DFT results

According to r2SCAN meta-GGA, neutral Cu_i in orthorhombic CuInTe2 (space group Pmn21) (32-site supercell) has a largest shift of a host atom of 0.162 Å.
According to HSE06 hybrid DFT, the (110) face of orthorhombic SrCd2 (space group Imma) (d_slab = 4.3 Å) has a calculated band gap of 0.0 eV.
At the r2SCAN meta-GGA level, the (11-20) face of hexagonal SrRuGe3 (space group P63/mmc) (d_slab = 6.1 Å) shows a mean distance to the nearest neighbour of 2.559 Å, a distance between the film's outermost nuclei of 6.664 Å and a shortest distance between two atoms of 2.360 Å.
At the HSE06 hybrid DFT level, monoclinic Zn2SnAs3 (space group Cc) shows a density of states within about 0.4 eV of the Fermi level of 0.342 states/eV per atom.